Q: What does LAK on r²SCAN geometries give for an O atom (bonded to 1 In, 1 Ga and 1 Zn; 3.63 Å from the defect) at interstitial H (charge -1; as a hydroxyl; nearest metals Zn at 2.4 Å, Zn at 2.4 Å, Zn at 2.4 Å, Zn at 2.9 Å and Zn at 3.0 Å) in amorphous InGaZnO4 (a-InGaZnO4) (remark: such values missed their lab check; a learned potential made the glass; metals trap two of the electrons, and in HSE06 such forms are almost never as stable as charge +1; includes a lasting rearrangement of the glass)?
A: The ¹⁷O quadrupolar coupling constant C_Q is -3.98 MHz.